At the DFT-PBEsol level, Ti diffusion along the Σ9 (114)[1-10] symmetric tilt grain boundary in bcc W (remark: the same calculation in r2SCAN missed its lab check) shows a migration energy of the Ti–vacancy pair on W sites along [1-10] of 2.40 eV, a migration energy of the Ti–vacancy pair on W sites along [22-1] of 2.47 eV, a Ti interstitial/interstitialcy migration energy, [1-10] direction of 1.36 eV and a Ti interstitial/interstitialcy migration energy, [22-1] direction of 2.26 eV.